DFT results

Crystal, Symmetry, Case, Method, Result
triclinic La6AsP2Te3, P-1, "neutral Te vacancy defect (site 1 of 2), supercell size: 36 atoms", r2SCAN, mean outward displacement of first-shell atoms from the defect site -0.002 Å; max. displacement of host atoms 0.041 Å
Ca2SnSe4, Pbam, -, HSEsol, me* 0.28 mₑ
Sr4BiTe2Br, I4/mmm, "(100) surface, 16.4 Å film", PBEsol, surface energy 0.34 J m⁻²
orthorhombic W5Ta3Mo, Imm2, -, r2SCAN, volume 16.5 Å^3/atom